1. Sc4SnS2 in No. 141: r2SCAN+rVV10 magnetic moment 0.00 μB per atom
2. (001)-oriented Ba3Sc2O6 surface in No. 139: DD-RSH-CAM, as a correction to r2SCAN IP (DD-RSH-CAM) 5.66 eV, electron affinity (EA) from the DD-RSH-CAM hybrid functional 0.96 eV
3. RbNb3O8 in No. 11: r2SCAN calculated density 4.31 g/cm^3, energy relative to competing phases 63 meV per atom, cohesive energy 6.35 eV/atom
4. CaMg12 in No. 139: r2SCAN+rVV10 mean atomic volume 24.2 Å^3/atom
5. YZnPO in No. 129: NEVPT2 E(⁴T_1(F)) of Co²⁺ 0.885 eV, Co²⁺ ⁴T_1(P) band position 2.28 eV
6. stannite Cu2ZnGeS4 in I-42m: r2SCANh magnetic moment 0.00 μB per atom
7. Sr15SnGe16O48 in No. 107: r2SCANh calculated density 6.40 g/cm^3, energy relative to competing phases 101 meV per atom
8. (0001)-oriented Mg2Al2Se3S2 surface in No. 164: band alignment in G0W0 (on r2SCAN's bands) G0W0 ionization potential of the most stable surface 6.16 eV, depth of the G0W0 quasiparticle conduction band edge below the vacuum level 3.08 eV
9. InGa2N3 in No. 36: HSE06 calculated minimum direct band gap 2.20 eV
10. (101)-oriented La27Pt17Ge surface in No. 1: r2SCAN surface energy σ 0.82 J/m^2
11. Ag3AsTe2S2 in No. 5: r2SCAN+rVV10 mean atomic volume 24.9 Å^3/atom
12. (211)-oriented Co2B surface in No. 140: r2SCAN r²SCAN adsorption energy of O -0.589 eV
13. Ca3Pt2Ge3 in No. 63: PBEsol calculated band gap Eg 0.00 eV
14. Ca2HfO4 in No. 55: r2SCAN+rVV10 energy separation to the next conduction band at the CBM 0.52 eV, minimum energy spacing between the highest and second-highest valence bands near the band edge 0.02 eV, mh* along the lightest direction 1.95 m₀, highest hole effective mass in any crystal direction 5.06 m₀, splitting between the spin-up and spin-down valence band maxima 0.00 eV, vertical energy spacing from the valence band edge to the next band below 0.21 eV
15. Sr2GaSi in Amm2: r2SCAN magnetic moment 0.00 μB per atom
16. tetragonal PbTiO3 in P4mm: HSE06 calculated minimum direct band gap 3.98 eV, calculated SOC-corrected band gap 3.04 eV
17. TiSnF6 in No. 225: PBE0 magnetic moment 0.00 μB per atom
18. Zr2N in I41/amd: r2SCAN shear elastic modulus 92 GPa, modulus of elasticity 234 GPa
19. Pd9GaSn2 in No. 107: r2SCAN bulk modulus 169 GPa
20. (100)-oriented Ti4Cd2N surface in No. 227: r2SCAN+rVV10 work function φ 3.94 eV
21. Ca2Zn15Al2 in No. 166: r2SCAN shear elastic modulus 56 GPa, modulus of elasticity 137 GPa
22. SrGeO3 in Pm-3m: r2SCAN for the defects, against the other code's G0W0 band edges p-type limit of EF − EV(G0W0) 1.40 eV, n-type Fermi-level limit below the G₀W₀ conduction band edge -1.56 eV
23. Ti3CuO in No. 63: r2SCAN magnetic moment 0.00 μB per atom
24. KSr2Si4O10F in No. 14: r2SCAN calculated band gap Eg 5.59 eV
25. TaMo2B2 in P4/mbm: r2SCAN elongation of the Wulff shape 1, equilibrium morphology flatness 1.06, relative area of the most exposed facet family in the Wulff construction 41 %, Wulff-averaged surface energy 2.84 J/m^2, ΔEf (5 nm particle) -0.234 eV/atom, sphericity of the equilibrium crystal shape 0.95
26. Cu16Zn8CoSn7Se24S8 in P1: HSE06 calculated band gap Eg 0.00 eV
27. (011)-oriented Y3RuO7 surface in No. 20: r2SCAN IP 5.53 eV
28. La2Cu2Ag in No. 65: r2SCAN formation energy per atom -0.22 eV/atom
29. Pd2CuIn in I4/mmm, (101) surface: r2SCAN surface energy σ 1.53 J/m^2
30. Ta18IrGe11 in C2, no spin: r2SCAN mean atomic volume 16.5 Å^3/atom
31. Ba3Ga3NbSi2O14 in No. 150: HSE06 n-type Fermi surface complexity factor Nv*K* from HSE06 1.6, me* (HSE06, lightest direction) 0.55 m₀, HSE06 conduction-band effective mass in the heavy-mass direction 5.40 m₀, smallest HSE06-calculated vertical energy difference between the electron band and the next band near the CB edge 0.11 eV, assured HSE06 conduction-band complexity factor 1.6, assured electron density-of-states effective mass (HSE06) 1.87 m₀
32. (103)-oriented WGe2 surface in No. 139: r2SCAN work function φ 4.45 eV